Simulation summary

r²SCAN with HSE06 band edges predicts that a F monovacancy in barium zinc fluoride (space group Cmc2₁) (under growth conditions most conducive to the defect, on the 4a site at (0, 0.47, 0.36)) has an energy of formation for net charge +1 with the electron chemical potential at the VBM of -3.76 eV, an energy of formation for net charge 0 with the electron chemical potential at the VBM of 1.88 eV and an energy of formation for net charge -1 with the electron chemical potential at the VBM of 6.62 eV.
r²SCAN with HSE06 band edges gives As substituting for S in N12 P6 S1 Zn4 (space group I4̄3m) (Δμ from equilibrium with the host's decomposition products) an energy of formation for net charge +3 with the electron chemical potential at the VBM of 0.74 eV, an energy of formation for net charge +2 with the electron chemical potential at the VBM of 0.19 eV, an energy of formation for net charge +1 with the electron chemical potential at the VBM of 0.43 eV, an energy of formation for net charge 0 with the electron chemical potential at the VBM of 1.37 eV and an energy of formation for net charge -1 with the electron chemical potential at the VBM of 3.10 eV.
r²SCAN with HSE06 band edges predicts that Cr substituting for Hf in Hf2 N2 Se1 (space group P6₃/mmc) (growth conditions giving the lowest defect formation energy) has an energy of formation for net charge +2 with the electron chemical potential at the VBM of 2.41 eV, an energy of formation for net charge +1 with the electron chemical potential at the VBM of 2.33 eV, an energy of formation for net charge 0 with the electron chemical potential at the VBM of 2.26 eV, an energy of formation for net charge -1 with the electron chemical potential at the VBM of 2.91 eV and an energy of formation for net charge -2 with the electron chemical potential at the VBM of 4.18 eV.
r²SCAN+rVV10 with HSE06 band edges predicts that Al on Zn's site in Zn3TeSe2 (space group Cc) (site 4a at 0 0.08 0, in the growth that favours it most) has an energy of formation for net charge +1 with the electron chemical potential at the VBM of -1.08 eV, an energy of formation for net charge 0 with the electron chemical potential at the VBM of 1.17 eV and an energy of formation for net charge -1 with the electron chemical potential at the VBM of 3.90 eV.
r²SCAN with HSE06 band edges predicts that interstitial O in titanium tin oxide (TiSn₃O₈) (space group Immm) (growth conditions giving the lowest defect formation energy) (remark: further charges may be stable) has an energy of formation for net charge 0 with the electron chemical potential at the VBM of 3.33 eV, an energy of formation for net charge -1 with the electron chemical potential at the VBM of 6.42 eV and an energy of formation for net charge -2 with the electron chemical potential at the VBM of 8.71 eV.
r²SCAN with HSE06 band edges gives Al vacancy in delafossite CuAlO2 (space group R-3m) (in the growth that favours it most) (remark: further charges may be stable) an energy of formation for net charge -1 with the electron chemical potential at the VBM of 5.44 eV, an energy of formation for net charge -2 with the electron chemical potential at the VBM of 5.99 eV and an energy of formation for net charge -3 with the electron chemical potential at the VBM of 6.91 eV.
r²SCAN with HSE06 band edges gives a vanadium monovacancy in zinc vanadium oxide (Zn₄V₂O₉) (space group P2₁) (under growth conditions most conducive to the defect, on the 2a site at (0.14, 0.17, 0.0)) (remark: further charges may be stable) an energy of formation for net charge -5 with the electron chemical potential at the VBM of 17.40 eV.
r²SCAN+rVV10 with HSE06 band edges gives interstitial Ba in barium magnesium arsenide (Ba₂MgAs₂) (space group Cmc2₁) (growth conditions giving the lowest defect formation energy) (remark: further charges may be stable) an energy of formation for net charge +2 with the electron chemical potential at the VBM of -0.28 eV and an energy of formation for net charge +1 with the electron chemical potential at the VBM of 0.97 eV.
r²SCAN with HSE06 band edges gives interstitial O in tristrontium tungstate (space group R3̄) (growth conditions giving the lowest defect formation energy) an energy of formation for net charge +2 with the electron chemical potential at the VBM of -0.22 eV, an energy of formation for net charge +1 with the electron chemical potential at the VBM of 0.35 eV, an energy of formation for net charge 0 with the electron chemical potential at the VBM of 1.70 eV, an energy of formation for net charge -1 with the electron chemical potential at the VBM of 4.49 eV and an energy of formation for net charge -2 with the electron chemical potential at the VBM of 7.03 eV.
r²SCAN with HSE06 band edges predicts that La substituting for Sr in strontium hafnium tin oxide (Sr₄Hf₃SnO₁₂) (space group P1̄) (most favourable growth environment for this defect, position 2i, (x, y, z) = (0.5, 0.03, 0.25)) has an energy of formation for net charge +1 with the electron chemical potential at the VBM of -3.20 eV and an energy of formation for net charge -1 with the electron chemical potential at the VBM of 7.14 eV.
r²SCAN with HSE06 band edges gives an O monovacancy in YAM (space group P2₁/c) (Wyckoff position 4e (0.08, 0.51, 0.39), at the chemical potential limit most favorable to the defect) (remark: further charges may be stable) an energy of formation for net charge +2 with the electron chemical potential at the VBM of -6.56 eV, an energy of formation for net charge +1 with the electron chemical potential at the VBM of -3.03 eV and an energy of formation for net charge 0 with the electron chemical potential at the VBM of 1.56 eV.
r²SCAN with HSE06 band edges predicts that a Cu monovacancy in copper hafnium selenide (Cu₂HfSe₃) (space group C2/m) (most favourable growth environment for this defect, position 4i, (x, y, z) = (0.29, 0, 0.56)) has an energy of formation for net charge 0 with the electron chemical potential at the VBM of 0.58 eV and an energy of formation for net charge -1 with the electron chemical potential at the VBM of 0.62 eV.